FePd2Ni5 (I4/mmm, No. 139) was studied in EAM (force field), where its volume equals 12.1 Å³ per atom. Within Stillinger-Weber (force field), Zn3TeSe2 (I212121) is found to have a volume of 23.5 Å³ per atom. Within DFT (r2SCAN), MgAl2SnAs4 (I-42m, No. 121) (remark: doubtful: two programs disagree under PBEsol) is found to have a volume of 25.1 Å³ per atom. Hf4C2AsS (P-6m2, No. 187) was studied in SevenNet-l3i5 (machine-learned potential), where its volume equals 15.5 Å³ per atom. Within MEAM (force field), Fe2Al3 (I4/mmm, No. 139) is found to have a volume of 13.2 Å³ per atom. Within hybrid DFT (HSE06), HfZrO4 (I41/amd, No. 141) is found to have a volume of 10.7 Å³ per atom. Within DFT (r2SCAN), MgYNi2Ga2 (P-3m1) is found to have a volume of 16.5 Å³ per atom. Within PET-OMat-S+D3(BJ) (machine-learned potential), SrCa3SiGe (Pm) is found to have a volume of 28.0 Å³ per atom. Within PET-MAD-S 1.6 (machine-learned potential), Ru3Pd4 (C2/m) is found to have a volume of 14.3 Å³ per atom. Ag6Te2Se6BrCl (R3m, No. 160) was studied in hybrid DFT (HSE06), where its volume equals 29.0 Å³ per atom. Cs2PbF6 (P-3m1, No. 164) was studied in PET-MAD-S 1.6 (machine-learned potential), where its volume equals 19.9 Å³ per atom. CrB-type ScSi was studied in PET-MAD-S 1.6 (machine-learned potential), where its volume equals 18.0 Å³ per atom.